DFT results

crystal & case & method & remark & result \\
\hline
shorted capacitor of monoclinic (P21/c) HfO₂ (001) between Ta-ended TaN(111) electrodes & 8 cation planes thick, clamped to the polar phase's lattice, twofold axis a along the polar phase's long axis, rock-salt TaN strained to fit the film, abrupt single-domain model & HSE06 band edges on the r2SCAN+rVV10 line-up & this method missed its lab check & electron barrier (mean of both interfaces) 1.08 eV; hole barrier (mean of both interfaces) 4.67 eV \\
short-circuited Pt/o-Hf₀.₅Zr₀.₅O₂/Pt heterostructure (polar Pca2_1 phase, all layers (111)-oriented) & 6 cation planes thick, ordered alloy, fcc Pt strained to fit the film, abrupt single-domain model, polarization counted from cubic fluorite, with 1/2 H added for each outermost cation at its top interface, polarized toward the top interface & PBEsol with a finer k-mesh on r2SCAN+rVV10 geometries & the same calculation in HSE06 missed its lab check; an electrode reconstructed & electron barrier (interface that the polarization points away from) 2.10 eV; electron barrier (interface that the polarization points toward) 1.91 eV; hole barrier (interface that the polarization points away from) 1.92 eV; hole barrier (interface that the polarization points toward) 2.11 eV \\
shorted metal-ferroelectric-metal structure of Pca2_1 ZrO₂(001) with Ti-terminated TiN(111) as top and bottom electrodes & 8 cation planes thick, rock-salt TiN strained to fit the film, abrupt single-domain model, polarization counted from cubic fluorite, with 1 O added for each outermost cation at its top interface, polarized away from the top interface & HSE06 band edges on the r2SCAN+rVV10 line-up & this method missed its lab check & electron barrier (interface that the polarization points away from) 1.72 eV; electron barrier (interface that the polarization points toward) 0.97 eV; hole barrier (interface that the polarization points away from) 3.85 eV; hole barrier (interface that the polarization points toward) 4.60 eV \\
short-circuited Ir/o-Hf₀.₅Zr₀.₅O₂/Ir heterostructure (polar Pca2_1 phase, all layers (001)-oriented) & single-domain ordered-alloy film of 8 cation layers, abrupt interfaces, fcc-Ir coherently strained to the film, cubic fluorite as the polarization reference & HSE06 band edges on the r2SCAN+rVV10 line-up & this method missed its lab check; the electrode is strained by up to 7.4%; an electrode reconstructed & electron barrier (interface that the polarization points away from) 2.58 eV; electron barrier (interface that the polarization points toward) 3.41 eV; hole barrier (interface that the polarization points away from) 3.18 eV; hole barrier (interface that the polarization points toward) 2.35 eV \\
shorted metal-ferroelectric-metal structure of Pca2_1 Hf₀.₅Zr₀.₅O₂(001) with N-terminated TiN(111) as top and bottom electrodes & N = 8 cation planes, ordered alloy, strained rock-salt TiN fitted to the film, atomically sharp single-domain model, polarization referenced to cubic fluorite, 1/2 O removed for every outermost cation at the top interface, polarization directed toward the top interface & RPBE on r2SCAN+rVV10 geometries & the same calculation in HSE06 missed its lab check; an electrode reconstructed & electron barrier (interface that the polarization points away from) 2.27 eV; electron barrier (interface that the polarization points toward) 2.48 eV; hole barrier (interface that the polarization points away from) 1.91 eV; hole barrier (interface that the polarization points toward) 1.70 eV \\
orthorhombic (Pca2_1) ZrO₂(001) ferroelectric capacitor with Mo(110) electrodes at zero bias & 10-cation-plane slab, molybdenum in the bcc structure strained in plane to fit the ferroelectric, abrupt interfaces, no domain walls, polarization taken relative to the cubic CaF2-type phase & r2SCAN+rVV10 & the same calculation in HSE06 missed its lab check & electron barrier (interface that the polarization points away from) 1.43 eV; electron barrier (interface that the polarization points toward) 1.40 eV; hole barrier (interface that the polarization points away from) 2.97 eV; hole barrier (interface that the polarization points toward) 3.00 eV \\
wurtzite Al₀.₈₆B₀.₁₄N(0001) capacitor with W-terminated WN(0001) electrodes under short-circuit boundary conditions & 8 cation layers, chemically ordered alloy with zigzag chains of the minority cation, NiAs-structured WN strained to fit the film, single ferroelectric domain & LDA on r2SCAN+rVV10 geometries & the same calculation in HSE06 missed its lab check; the electrode is strained by up to 5.5%; an interface reacted & electron barrier (interface that the polarization points away from) 1.93 eV; electron barrier (interface that the polarization points toward) 2.20 eV; hole barrier (interface that the polarization points away from) 2.61 eV; hole barrier (interface that the polarization points toward) 2.33 eV \\
shorted metal-ferroelectric-metal structure of Pca2_1 Hf₀.₅Zr₀.₅O₂(001) with Ta-terminated TaN(111) as top and bottom electrodes & ordered alloy slab spanning 8 cation planes, NaCl-structure TaN constrained to the film's in-plane lattice, one domain, abrupt interfaces, 1/2 extra nitrogen per outermost cation at the top interface, P referenced to cubic fluorite and pointing away from that interface & TASK on r2SCAN+rVV10 geometries & the same calculation in HSE06 missed its lab check; an electrode reconstructed & electron barrier (interface that the polarization points away from) 1.34 eV; electron barrier (interface that the polarization points toward) 2.19 eV; hole barrier (interface that the polarization points away from) 4.02 eV; hole barrier (interface that the polarization points toward) 3.17 eV \\
a shorted capacitor of tetragonal (P4mm) BaTiO3 (001) between NiO2-ended LaNiO3(001) electrodes & 17 cation planes thick, ending in BaO, cubic perovskite LaNiO3 strained to fit the film, abrupt single-domain model & PBEsol in Quantum ESPRESSO on r2SCAN+rVV10 geometries & the same calculation in HSE06 missed its lab check; sensitive to spin; a band edge is near the Fermi level in r2SCAN+rVV10, so carriers may spill into the film & electron barrier (interface that the polarization points away from) 1.66 eV; electron barrier (interface that the polarization points toward) 1.14 eV; hole barrier (interface that the polarization points away from) 0.14 eV; hole barrier (interface that the polarization points toward) 0.67 eV \\
a shorted capacitor of wurtzite Al0.67Sc0.33N (0001) between Ti-ended TiN(111) electrodes & 8 cation planes thick, ordered alloy with zigzag chains of the rarer cation, rock-salt TiN strained to fit the film, single domain, with 1/3 O added for each outermost cation at its top interface, polarized toward the top interface & HSE06 band edges on the r2SCAN+rVV10 line-up & this method missed its lab check; the electrode is strained by up to 5.6% & electron barrier (interface that the polarization points away from) 1.00 eV; electron barrier (interface that the polarization points toward) 1.92 eV; hole barrier (interface that the polarization points away from) 3.28 eV; hole barrier (interface that the polarization points toward) 2.35 eV \\
a shorted capacitor of tetragonal (P4mm) PbTiO3 (001) between Pt(001) electrodes & 17 cation planes thick, ending in PbO, fcc Pt strained to fit the film, abrupt single-domain model, with Ba in place of all the outermost cations at its top interface, polarized away from the top interface & PBEsol on r2SCAN+rVV10 geometries & the same calculation in HSE06 missed its lab check & electron barrier (interface that the polarization points away from) 1.27 eV; electron barrier (interface that the polarization points toward) 0.76 eV; hole barrier (interface that the polarization points away from) 0.41 eV; hole barrier (interface that the polarization points toward) 0.92 eV \\
a shorted capacitor of tetragonal (P4mm) PbTiO3 (001) between RuO2-ended SrRuO3(001) electrodes & 17 cation planes thick, ending in PbO, cubic perovskite SrRuO3 strained to fit the film, abrupt single-domain model, with Ca in place of all the outermost cations at its top interface, polarized away from the top interface & PBEsol on r2SCAN+rVV10 geometries & the same calculation in HSE06 missed its lab check; sensitive to spin; a band edge is near the Fermi level in r2SCAN+rVV10, so carriers may spill into the film & electron barrier (interface that the polarization points away from) 1.18 eV; electron barrier (interface that the polarization points toward) -0.08 eV; hole barrier (interface that the polarization points away from) 0.44 eV; hole barrier (interface that the polarization points toward) 1.70 eV \\